Computed values

| crystal | system | theory | remark | relative phase energy with the monoclinic film taken as zero [meV per formula unit] |
|---|---|---|---|---|
| Si:Hf0.5Zr0.5O2 in the antipolar Pbca phase, 6.25 cation% Si | clamped to the polar phase's (111) plane at -3% biaxial strain, in its own lowest orientation, one quasi-random Hf15Zr15Si2O64 cell | HSE06 on r²SCAN+rVV10 geometries | not checked against measurements; the monoclinic phase is strongly distorted | 83.2 |
| P42/nmc tetragonal ZrO2 containing 6.25% silicon on the metal sites | clamped to the polar phase's (111) plane at +3% biaxial strain, in its own lowest orientation, one quasi-random Zr30Si2O64 cell | HSE06 on r²SCAN+rVV10 geometries | the same calculation in r2SCAN+rVV10 missed its lab check; the tetragonal cell is distorted, and is tetragonal only on average | -33.3 |